Simulation summary

C12H12CuN8 (P-1)
functional: r2SCAN+rVV10
site moments (Cu): 0.59 μB

ordered Hf0.0625Zr0.875Ti0.0625 (Amm2, No. 38)
functional: r2SCAN
site moments (Ti): 0.90 μB

Pb2InNpCl8 (P2/m)
functional: r2SCAN+rVV10
site moments (Np): 3.68 μB

Mg30MnCrO32 (P4/mmm, No. 123)
functional: r2SCAN+U
site moments (Mn): 4.20 μB
site moments (Cr): 3.17 μB

Na2EuZnSb2 (Pmc21, No. 26)
functional: r2SCAN+rVV10
site moments (Eu): 6.86 μB

Sc2Fe3Ga4 (Fmmm)
functional: r2SCAN
site moments (Sc): -0.44 μB
site moments (Ga): -0.05 μB

NiTa2F12 (P-1, No. 2)
functional: r2SCAN+U+rVV10
site moments (Ni): 1.77 μB

Ni2RhIr3 (C2/c, No. 15)
functional: r2SCAN
site moments (Ni): 0.22 μB
site moments (Rh): 0.07 μB

CrCo2Os (Cmcm, No. 63)
functional: r2SCAN
site moments (Cr): -2.41 μB
site moments (Co): 1.43 μB
site moments (Os): 0.68 μB

Pu3F8 (Pm-3m, No. 221)
functional: r2SCAN
site moments (Pu): 4.74 μB

CaCuHg2F8 (P-1, No. 2)
functional: r2SCAN
site moments (Cu): 0.76 μB

CrNpOSe2 (C2/m, No. 12)
functional: r2SCAN
site moments (Np): 3.32 μB

ordered TiFe2Ga0.5Al0.5 (P4/mmm, No. 123)
functional: r2SCAN
site moments (Al): -0.03 μB

ZrTaRu2 (P4/mmm, No. 123)
functional: r2SCAN
site moments (Ru): 0.23 μB

Ba2PuO2(AsO4)2 (C2/m)
functional: r2SCAN
site moments (Pu): 1.63 μB

Na3CeY2S6 (C2/m, No. 12)
functional: r2SCAN
site moments (Ce): 0.99 μB